Computed values

Q: What does r²SCAN with half a core hole give for an O atom (neighbours Ga at 1.85 Å (which has 5 O), Ga at 2.02 Å (5 O), In at 2.19 Å (6 O), In at 2.31 Å (6 O)) in amorphous indium-gallium oxide (1:1 In:Ga) (undefected host, quenched structure no. 8, broadening width 1 eV, energies corrected to reproduce the experimental peak in ZnO) (remark: such values missed their lab check; a learned potential made the glass)?
A: The O K-edge absorption onset at a cross section of 0.25 Mb is 532.75 eV, the center of gravity of the O K-edge absorption from 528 to 548 eV is 538.92 eV, the oxygen K-edge absorption peak energy (1st of 2 peaks) is 536.3 eV and the O K-edge XAS peak position (peak 2 of 2) is 539.5 eV.

Q: What does HSE06 (partly with r²SCAN force constants) + T-matrix and Boltzmann transport give for K on In's site in ZnInGaO4 (space group R3m) (ordered model, charge -2, no free-carrier scattering, 1e20 defects/cm³, averaged over directions) (remark: the same calculation in r2SCAN missed its lab check on dopants that give free carriers; the real, disordered material conducts heat much less well)?
A: The lattice thermal conductivity κ_L at 300 K in the mass-only approximation for defect scattering is 23.2 W m-1 K-1.

Task: estimate the DFT-PBEsol result for the band of the symmetric Si-C stretch of CH3 bonded to Si (mixed with the symmetric Si-O stretch of O bonded to two Si; one mode per cell) at the reacting site before the step O-SiMe3* + AlCl3 → O-AlCl2* + SiMe3Cl (earlier: SiMe3(NMe2) binds at O-H and loses NMe2 as HNMe2) on SiO₂(101) (α-cristobalite, 4.9 single silanols/nm²) (cell covering 1.6 square nanometres) (remark: not checked against measurements; less sure, as it couples to atoms that were held).
Answer: out-of-plane IR intensity per cell 5.2 km/mol

Q: What does DFT (r2SCAN) give for the Cu(111)/Si-terminated 3C-SiC(111) coincidence interface containing Bi (interfacial solute density of one atom per 0.72 nm², 13:9 surface cells in coincidence at 13.9°, SiC side strained by -1.4% and -1.4%) (remark: this method missed its lab check; an idealized interface, with no sites tried inside the SiC; the conductor would break within itself first)?
A: The ΔW_sep per solute atom (Rice-Wang), solute on the Cu fracture surface, negative for embrittlement is -2.12 eV and the areal change in interface separation energy caused by the solute, solute left on the Cu surface is -0.47 J m-2.

Task: estimate the r²SCAN-D4//ωB97X-D3(BJ) result for the reactant complex of the gas-phase oxidative addition Cu(hfac) + H2O → CuH(hfac)(OH) (singlet; hfac: hexafluoroacetylacetonate) (remark: not checked against measurements).
Answer: relative enthalpy ΔH at 298 K (isolated reactants taken as zero) -90.9 kJ/mol

Task: estimate the CCSD(T)//ωB97X-D3(BJ) result for the gas-phase dissociative electron attachment e⁻ + La(SMe)3 → La(SMe)2⁻ (rearranged) + SMe (remark: not checked against measurements).
Answer: 0 K thermochemical threshold energy 2.74 eV

Task: estimate the DFT-PBEsol result for a single Zr atom adsorbed at the B step edge (triangular microfacet) of Rh(111) (remark: the same calculation in r2SCAN+rVV10 missed its lab check on metal adatoms).
Answer: adsorption energy at the step foot, relative to the free atom (negative = bound) -9.015 eV

Task: estimate the rev-vdW-DF2 result for the band of the bend of SiH bonded to three Si (the lower in wavenumber of 2 such; one mode per cell) beside the reacting site before the step SiH3CH3(g) → SiH2CH3* + H* (at two bonded surface atoms (bare Si and bare Si)) on otherwise H-covered Si(110) (1.3 nm² cell) (remark: not checked against measurements).
Answer: out-of-plane IR intensity per cell 0.5 km/mol